Computed values

## amorphous InGaZnO4 cooled from the melt at 3 K/ps, Zn atom (bonded to 4 O at 1.94 to 2.08 Å), undefected host, quenched structure no. 7
r2SCAN with semicore states results
remark: such values missed their lab check; a learned potential made the glass
quadrupole coupling C_Q of ⁶⁷Zn: 24.1 MHz

## non-crystalline In–Ga–Zn oxide with [In]:[Ga]:[Zn] = 1:1:2, Zn atom (bonded to 5 O; 3.68 Å from the defect) at interstitial H (charge -1; as H on metal; nearest metals Zn at 1.7 Å, Zn at 1.7 Å, Zn at 2.7 Å, In at 2.9 Å and Zn at 3.0 Å)
r²SCAN results
remark: such values missed their lab check; a learned potential made the glass; usually not the lowest form at this charge
quadrupole coupling C_Q of ⁶⁷Zn: 24.2 MHz
field-gradient asymmetry η: 0.28

## non-crystalline In–Ga–Zn oxide with [In]:[Ga]:[Zn] = 1:1:4, Zn atom (bonded to 4 O; 3.57 Å from the defect) at interstitial H (charge -1; as H on metal; nearest metals Zn at 1.6 Å, Zn at 2.0 Å, Zn at 2.5 Å, Zn at 2.7 Å and Zn at 3.1 Å)
HSE06 on r2SCAN geometries results
remark: such values missed their lab check; a learned potential made the glass; usually not the lowest form at this charge
quadrupole coupling C_Q of ⁶⁷Zn: 21.3 MHz